Computed values

We ran r2SCAN-D4/SMD//B3LYP-D4 with 12 explicit outer waters on the reaction of [Sn(C₃H₄N₂)(H₂O)₃]²⁺ with C₃H₄N₂ in water to give [Sn(C₃H₄N₂)₂(H₂O)₂]²⁺ and H₂O (ligand, in any protonation state: imidazole) (remark: the same calculation in ωB97M-V/SMD missed its lab check; the method's mean absolute error on like measurements is 2.9 log units) and found that its decadic logarithm of the complexation constant at 25 °C is 3.5.

We ran ωB97M-V/C-PCM//B3LYP-D4 with no outer waters on the formation of [Sn(NH₂OH)₂(H₂O)₂]²⁺ from [Sn(NH₂OH)(H₂O)₄]²⁺ and NH₂OH with release of 2 H₂O in aqueous solution (ligand, in any protonation state: hydroxylamine) (remark: the same calculation in ωB97M-V/SMD missed its lab check) and found that its decadic logarithm of the complexation constant at 25 °C is 3.0.

When the solution equilibrium [Cr(H₂O)₆]^3+ + C₂H₄O₇P₂^4- <=> [Cr(C₂H₅O₇P₂)(OH)(H₂O)₃]^- + 2 H₂O (water as solvent) (ligand, in any protonation state: 1-hydroxyethane-1,1-diphosphonate) is calculated with ωB97M-V/C-PCM//B3LYP-D4 with no outer waters (remark: the same calculation in ωB97M-V/SMD missed its lab check), the decadic logarithm of the complexation constant at 25 °C is 81.2.

We ran PBE0-D3(BJ)/SMD//B3LYP-D4 with 12 explicit outer waters on the formation of [Ru(C₂H₇NO)₂(H₂O)₂]²⁺ from [Ru(C₂H₇NO)(H₂O)₄]²⁺ and C₂H₇NO with release of 2 H₂O in aqueous solution (ligand, in any protonation state: ethanolamine) (remark: the same calculation in ωB97M-V/SMD missed its lab check; the method's mean absolute error on like measurements is 3.3 log units) and found that its decadic logarithm of the complexation constant at 25 °C is 10.4.

We ran ωB97M-V/SMD//B3LYP-D4 with no outer waters on the complex formation step Ba(H₂O)₉²⁺ + Cl⁻ ⇄ BaCl(H₂O)₇⁺ + 2 H₂O in aqueous medium (remark: this method missed its lab check; the method's mean absolute error on like measurements is 9.3 log units) and found that its decadic logarithm of the complexation constant at 25 °C is 5.2 and its standard Gibbs free energy of reaction at 25 °C is -29.5 kJ mol⁻¹.

We ran r2SCAN-D4/SMD//B3LYP-D4 with no outer waters on [Y(H₂O)₈]³⁺(aq) + C₂H₆O₇P₂²⁻(aq) ⇌ [Y(C₂H₆O₇P₂)(H₂O)₇]⁺(aq) + H₂O (ligand, in any protonation state: 1-hydroxyethane-1,1-diphosphonate) (remark: the same calculation in ωB97M-V/SMD missed its lab check; the method's mean absolute error on like measurements is 10.1 log units) and found that its decadic logarithm of the complexation constant at 25 °C is 15.2.

When the aqueous equilibrium [Co(NO3)(H2O)5]²⁺ + NO3⁻ ⇌ [Co(NO3)2(H2O)4]⁺ + H2O (ligand, in any protonation state: nitrate) is calculated with ωB97M-V/SMD//B3LYP-D4 with 12 explicit outer waters plus a DLPNO-CCSD(T) correction found without them (remark: the same calculation in ωB97M-V/SMD missed its lab check; the method's mean absolute error on like measurements is 2.3 log units), the decadic logarithm of the complexation constant at 25 °C is -0.1.

We ran PBE0-D3(BJ)/SMD//B3LYP-D4 with no outer waters on the reaction [La(C₃H₂O₄)(H₂O)₈]⁺ + C₃H₂O₄²⁻ = [La(C₃H₂O₄)₂(H₂O)₇]⁻ + H₂O in water (ligand, in any protonation state: malonate) (remark: the same calculation in ωB97M-V/SMD missed its lab check; the method's mean absolute error on like measurements is 10.0 log units) and found that its decadic logarithm of the complexation constant at 25 °C is 8.3.

We ran ωB97M-V/SMD//B3LYP-D4 with 12 explicit outer waters on [Sc(C₃H₂O₄)(H₂O)₄]⁺(aq) + C₃H₂O₄²⁻(aq) ⇌ [Sc(C₃H₂O₄)₂(H₂O)₂]⁻(aq) + 2 H₂O (ligand, in any protonation state: malonate) (remark: this method missed its lab check; the method's mean absolute error on like measurements is 2.5 log units) and found that its decadic logarithm of the complexation constant at 25 °C is 4.4 and its standard Gibbs free energy of reaction at 25 °C is -25.3 kJ mol⁻¹.

We ran ωB97M-V/C-PCM//B3LYP-D4 with no outer waters on the reaction [Ga(H₂O)₆]³⁺ + C₅H₇NO₄²⁻ ⇌ [Ga(C₅H₇NO₄)(H₂O)₃]⁺ + 3 H₂O in aqueous solution (ligand, in any protonation state: L-glutamate) (remark: the same calculation in ωB97M-V/SMD missed its lab check) and found that its decadic logarithm of the complexation constant at 25 °C is 46.3.

We ran DLPNO-CCSD(T)/CBS//B3LYP-D4 plus ωB97M-V/SMD solvation with no outer waters on the aqueous equilibrium [RhCl2(H2O)4]⁺ + Cl⁻ ⇌ [RhCl3(H2O)3] + H2O (remark: the same calculation in ωB97M-V/SMD missed its lab check; the method's mean absolute error on like measurements is 9.5 log units) and found that its decadic logarithm of the complexation constant at 25 °C is 11.6.

We ran ωB97M-V/SMD//B3LYP-D4 with 12 explicit outer waters on the reaction [Ru(C₂O₄)(H₂O)₄] + C₂O₄²⁻ ⇌ [Ru(C₂O₄)₂(H₂O)₂]²⁻ + 2 H₂O in aqueous solution (ligand, in any protonation state: oxalate) (remark: this method missed its lab check; the method's mean absolute error on like measurements is 2.5 log units) and found that its decadic logarithm of the complexation constant at 25 °C is 4.5 and its standard Gibbs free energy of reaction at 25 °C is -25.5 kJ mol⁻¹.

When the aqueous equilibrium [Al(H2O)6]³⁺ + C2H4NO2⁻ ⇌ [Al(C2H4NO2)(H2O)4]²⁺ + 2 H2O (ligand, in any protonation state: glycinate) is calculated with r2SCAN-D4/SMD//B3LYP-D4 with no outer waters (remark: the same calculation in ωB97M-V/SMD missed its lab check; the method's mean absolute error on like measurements is 10.1 log units), the decadic logarithm of the complexation constant at 25 °C is 19.1.

When the aqueous equilibrium [ScCl(H2O)5]²⁺ + Cl⁻ ⇌ [ScCl2(H2O)5]⁺ is calculated with ωB97M-V/SMD//B3LYP-D4 with 12 explicit outer waters plus a DLPNO-CCSD(T) correction found without them (remark: the same calculation in ωB97M-V/SMD missed its lab check; the method's mean absolute error on like measurements is 2.3 log units), the decadic logarithm of the complexation constant at 25 °C is 0.5.

When the aqueous equilibrium [Ce(C5H7O2)(H2O)7]²⁺ + C5H7O2⁻ ⇌ [Ce(C5H7O2)2(H2O)4]⁺ + 3 H2O (ligand, in any protonation state: acetylacetonate) is calculated with LC-ωPBE-D3(BJ)/SMD//B3LYP-D4 with no outer waters (remark: the same calculation in ωB97M-V/SMD missed its lab check; the method's mean absolute error on like measurements is 10.4 log units), the decadic logarithm of the complexation constant at 25 °C is 12.5.

When the ligand substitution reaction [Bi(C₃H₄N₂)(H₂O)₇]³⁺ + C₃H₄N₂ → [Bi(C₃H₄N₂)₂(H₂O)₆]³⁺ + H₂O in water (ligand, in any protonation state: pyrazole) is calculated with ωB97M-V/C-PCM//B3LYP-D4 with no outer waters (remark: the same calculation in ωB97M-V/SMD missed its lab check), the decadic logarithm of the complexation constant at 25 °C is 1.6.

When the ligand substitution reaction [Cr(C₂H₃N₃)(H₂O)₅]³⁺ + C₂H₃N₃ → [Cr(C₂H₃N₃)₂(H₂O)₄]³⁺ + H₂O in water (ligand, in any protonation state: 1,2,4-triazole) is calculated with ωB97M-V/SMD//B3LYP-D4 with no outer waters (remark: this method missed its lab check; the method's mean absolute error on like measurements is 9.3 log units), the decadic logarithm of the complexation constant at 25 °C is 3.2 and the standard Gibbs free energy of reaction at 25 °C is -18.3 kJ mol⁻¹.

When the reaction [Fe(H₂O)₆]³⁺ + C₇H₄O₃²⁻ ⇌ [Fe(C₇H₄O₃)(H₂O)₄]⁺ + 2 H₂O in aqueous solution (ligand, in any protonation state: salicylate) is calculated with ωB97M-V/SMD//B3LYP-D4 with 12 explicit outer waters (remark: this method missed its lab check; the method's mean absolute error on like measurements is 2.5 log units), the decadic logarithm of the complexation constant at 25 °C is 18.0 and the standard Gibbs free energy of reaction at 25 °C is -102.9 kJ mol⁻¹.

When C₂H₄NO₂⁻ binding to [Pt(C₂H₄NO₂)(H₂O)₂]⁺ in water to give [Pt(C₂H₄NO₂)₂] with release of 2 H₂O (ligand, in any protonation state: glycinate) is calculated with ωB97M-V/SMD//B3LYP-D4 with 12 explicit outer waters (remark: this method missed its lab check; the method's mean absolute error on like measurements is 2.5 log units), the decadic logarithm of the complexation constant at 25 °C is 13.8 and the standard Gibbs free energy of reaction at 25 °C is -78.6 kJ mol⁻¹.

We ran ωB97M-V/SMD//B3LYP-D4 with 12 explicit outer waters on the aqueous equilibrium [Rh(H2O)6]³⁺ + NH2OH ⇌ [Rh(NH2OH)(H2O)5]³⁺ + H2O (ligand, in any protonation state: hydroxylamine) (remark: this method missed its lab check; the method's mean absolute error on like measurements is 2.5 log units) and found that its decadic logarithm of the complexation constant at 25 °C is 8.8 and its standard Gibbs free energy of reaction at 25 °C is -50.1 kJ mol⁻¹.

We ran ωB97M-V/SMD//B3LYP-D4 with 12 explicit outer waters on the displacement of 2 H₂O from aqueous [Ga(H₂O)₆]³⁺ by one C₅H₁₀NO₂S⁻ anion to form [Ga(C₅H₁₀NO₂S)(H₂O)₄]²⁺ (ligand, in any protonation state: L-methioninate) (remark: this method missed its lab check; the method's mean absolute error on like measurements is 2.5 log units) and found that its decadic logarithm of the complexation constant at 25 °C is 9.0 and its standard Gibbs free energy of reaction at 25 °C is -51.5 kJ mol⁻¹.

We ran LC-ωPBE-D3(BJ)/SMD//B3LYP-D4 with no outer waters on the ligand substitution [Pt(CH₃N₅)(OH)(H₂O)₂]⁺ + CH₂N₅⁻ → [Pt(CH₂N₅)₂(H₂O)₂] + H₂O in aqueous solution (ligand, in any protonation state: 5-aminotetrazolate) (remark: the same calculation in ωB97M-V/SMD missed its lab check; the method's mean absolute error on like measurements is 10.4 log units) and found that its decadic logarithm of the complexation constant at 25 °C is 13.7.

We ran ωB97M-V/C-PCM//B3LYP-D4 with no outer waters on [Ce(C₆H₄O₂)(H₂O)₇]⁺(aq) + C₆H₄O₂²⁻(aq) ⇌ [Ce(C₆H₄O₂)₂(H₂O)₄]⁻(aq) + 3 H₂O (ligand, in any protonation state: catecholate) (remark: the same calculation in ωB97M-V/SMD missed its lab check) and found that its decadic logarithm of the complexation constant at 25 °C is 26.1.

We ran ωB97M-V/SMD//B3LYP-D4 with no outer waters on Br⁻ binding to [Cr(H₂O)₆]³⁺ in water to give [CrBr(H₂O)₅]²⁺ and H₂O (remark: this method missed its lab check; the method's mean absolute error on like measurements is 9.3 log units) and found that its decadic logarithm of the complexation constant at 25 °C is 7.9 and its standard Gibbs free energy of reaction at 25 °C is -44.9 kJ mol⁻¹.

When the aqueous complexation reaction [CuI(H₂O)₄]⁺ + I⁻ = [CuI₂(H₂O)₃]⁰ + H₂O is calculated with PBE0-D3(BJ)/SMD//B3LYP-D4 with no outer waters (remark: the same calculation in ωB97M-V/SMD missed its lab check; the method's mean absolute error on like measurements is 10.0 log units), the decadic logarithm of the complexation constant at 25 °C is 6.4.

When the aqueous equilibrium [Rh(H2O)6]³⁺ + C2O4²⁻ ⇌ [Rh(C2O4)(H2O)4]⁺ + 2 H2O (ligand, in any protonation state: oxalate) is calculated with r2SCAN-D4/SMD//B3LYP-D4 with no outer waters (remark: the same calculation in ωB97M-V/SMD missed its lab check; the method's mean absolute error on like measurements is 10.1 log units), the decadic logarithm of the complexation constant at 25 °C is 30.2.

When the aqueous equilibrium [Mn(H2O)6]³⁺ + C2O4²⁻ ⇌ [Mn(C2O4)(H2O)4]⁺ + 2 H2O (ligand, in any protonation state: oxalate) is calculated with r2SCAN-D4/SMD//B3LYP-D4 with 12 explicit outer waters (remark: the same calculation in ωB97M-V/SMD missed its lab check; the method's mean absolute error on like measurements is 2.9 log units), the decadic logarithm of the complexation constant at 25 °C is 14.8.

We ran LC-ωPBE-D3(BJ)/SMD//B3LYP-D4 with no outer waters on the aqueous equilibrium [Ga(C6H4O2)2(H2O)]⁻ + C6H4O2²⁻ ⇌ [Ga(C6H4O2)3]³⁻ + H2O (ligand, in any protonation state: catecholate) (remark: the same calculation in ωB97M-V/SMD missed its lab check; the method's mean absolute error on like measurements is 10.4 log units) and found that its decadic logarithm of the complexation constant at 25 °C is 19.7.

We ran ωB97M-V/SMD//B3LYP-D4 with 12 explicit outer waters plus a DLPNO-CCSD(T) correction found without them on the aqueous equilibrium [HfCl3(H2O)4]⁺ + Cl⁻ ⇌ [HfCl4(H2O)2] + 2 H2O (remark: the same calculation in ωB97M-V/SMD missed its lab check; the method's mean absolute error on like measurements is 2.3 log units) and found that its decadic logarithm of the complexation constant at 25 °C is -1.0.

When the complex formation step Cd(H₂O)₇²⁺ + Br⁻ ⇄ CdBr(H₂O)₅⁺ + 2 H₂O in aqueous medium is calculated with r2SCAN-D4/SMD//B3LYP-D4 with no outer waters (remark: the same calculation in ωB97M-V/SMD missed its lab check; the method's mean absolute error on like measurements is 10.1 log units), the decadic logarithm of the complexation constant at 25 °C is 10.5.

When the aqueous equilibrium [Fe(C3H4N2)(H2O)5]²⁺ + C3H4N2 ⇌ [Fe(C3H4N2)2(H2O)4]²⁺ + H2O (ligand, in any protonation state: imidazole) is calculated with ωB97M-V/C-PCM//B3LYP-D4 with no outer waters (remark: the same calculation in ωB97M-V/SMD missed its lab check), the decadic logarithm of the complexation constant at 25 °C is 2.5.

When complex formation in aqueous solution according to [Ag(C₃H₄N₂)(H₂O)₃]⁺ + C₃H₄N₂ ⇄ [Ag(C₃H₄N₂)₂]⁺ + 3 H₂O (ligand, in any protonation state: pyrazole) is calculated with ωB97M-V/C-PCM//B3LYP-D4 with no outer waters (remark: the same calculation in ωB97M-V/SMD missed its lab check), the decadic logarithm of the complexation constant at 25 °C is 4.2.